DFT results

[HSE06] Rb2ZrF6 in P-3m1: lattice constant a = 6.203 Å, lattice constant c = 4.884 Å [expt.: a = 6.16, c = 4.82 Å (X-ray diffraction)]
[PBEsol] Ca9In4N in P-1, neutral Ca vacancy (13-fold site), 28-atom cell: density of states within about 0.4 eV of the Fermi level = 0.672 states/eV per atom
[PBEsol] (010)-oriented LiC2HO2 surface in P-1, 14.1 Å film: ionization potential = 6.29 eV
[r2SCAN] Hf2MoN3 in P-6m2, neutral hafnium-on-molybdenum antisite defect, 48-atom cell: mean outward shift of the defect site's first shell of neighbours = 0.044 Å, largest shift of a host atom = 0.050 Å